Compound	Case	Theory	Remark	Result
α-cristobalite SiO2(101) with 4.9 single silanols per nm²	reaction O-GaEt2* + H2 → O-GaHEt* + C2H6 (co-reactant's ligand exchange; following O-H* + GaEt3 → O-GaEt2* + C2H6; the grafted Ga is bonded to one O and one OH of the surface), 1.63 nm² cell	HSE06-D3(BJ)//r2SCAN+rVV10	-	calculated gap of the thin slab with its surface states (before the step) 5.45 eV; highest occupied level of the slab (before the step, relative to vacuum) -6.72 eV; lowest unoccupied level of the slab (before the step, relative to vacuum) -1.28 eV; calculated gap of the thin slab with its surface states (at the transition state) 5.50 eV; calculated gap of the thin slab with its surface states (after the step, with any gaseous product gone) 6.02 eV; highest occupied level of the slab (after the step, with any gaseous product gone, relative to vacuum) -7.26 eV
H/Si(100)-(2×1) with H-Si-Si-H dimers	etch step (*Si)SiBr3 + Br2(g) → *SiBr + SiBr4(g) (Br2 breaking the last Si-Si back bond; once the site has reacted with 2 HBr), 1.18 nm² cell	r2SCAN+rVV10	its k-points omit Γ, so the gap may be too wide	calculated gap of the thin slab with its surface states (before the step) 1.80 eV
F/NH-terminated β-Si3N4(0001) (6.0 F/nm², 6.0 NH/nm²)	etch step H(g) → H (on the site's own Si), with the surface's N-Si parted (the first reaction of H• near the Si-N back bond (to *NH) of (*N)2(*NH)SiF), 1.50 nm² cell	HSE06-D3(BJ)//r2SCAN+rVV10	one edge is a state of the slab's back; the saddle may be that of another motion	calculated gap of the thin slab with its surface states (at the transition state) 1.07 eV
(110) surface of germanium with every outermost atom terminated by a single hydrogen atom	etch step (*Ge)GeF3 → *GeF + GeF2(g) (GeF2 leaving; once the site has reacted with 2 HF), 1.36 nm² cell	r2SCAN+rVV10	its k-points omit Γ, so the gap may be too wide; may include the relief of strain in an etched pit	calculated gap of the thin slab with its surface states (after the step, with any gaseous product gone) 2.14 eV